Computed values

According to HSE06 ΔSCF on r2SCAN+rVV10 geometries, a surface Al atom (bonded to 5 O, and to F of the adsorbate; 1.3 Å below the adsorbate-free surface's top heavy atom; one of 2 alike) beside reacted SnF4 (split into F3HOSn (with OH from the slab, on O) and F (on Al)) on hydroxylated α-Al₂O₃ (0001) facet with bridge-bonded OH at a surface concentration of 15.3/nm² (at a coverage of 0.73/nm²) (remark: its lab check passed, but had no case like this; other products may be lower) has an Al 2p3/2 relative binding energy (substrate line set to zero) of 0.45 eV.
According to HSE06 ΔSCF on r2SCAN+rVV10 geometries, a surface Al atom (bonded to 3 N, and to C of the adsorbate; 0.1 Å below the adsorbate-free surface's top heavy atom) beside the adsorbed product of the step SiMe3(NMe2) → SiMe3* + NMe2* on clean (10-10) surface of AlN (at a coverage of 1.08/nm²) (remark: its lab check passed, but had no case like this; the product may have lower forms) has an Al 2p3/2 relative binding energy (substrate line set to zero) of 0.71 eV.
At the RPBE ΔSCF on r2SCAN+rVV10 geometries level, an Al atom (bonded to 3 C) of gaseous triisopropylaluminium (Al(iPr)3) (molecule in vacuo) (remark: its lab check passed, but lacked some of these elements) shows a ΔBE(Al 2p3/2) vs. gas-phase AlCl₃ (reference Al bonded to 3 Cl) of -3.76 eV.
At the PBEsol ΔSCF on r2SCAN+rVV10 geometries level, a surface Al atom (bonded to 6 Ru and 4 Al, and to Ga of the adsorbate; 0.1 Å below the adsorbate-free surface's top heavy atom) beside intact adsorbed GaEt3 on clean (110) surface of RuAl (at a coverage of 1.00/nm²) (remark: its lab check passed, but had no case like this; partly dissociated, with a bond stretched by over 18%; at best metastable, as a reacted form is lower) shows an Al 2p3/2 relative binding energy (substrate line set to zero) of 0.21 eV.
At the RPBE ΔSCF on r2SCAN+rVV10 geometries level, a surface Al atom (bonded to 2 Ni and Al, and to 2 F and Cl of the adsorbate; 1.5 Å above the adsorbate-free surface's top heavy atom) beside reacted ClF3 (split into Cl (on Al and Ni) and 3 × F (on Al)) on clean (110) surface of NiAl (at a coverage of 1.08/nm²) (remark: its lab check passed, but had no case like this; other products may be lower) shows an Al 2p3/2 relative binding energy (substrate line set to zero) of 1.14 eV.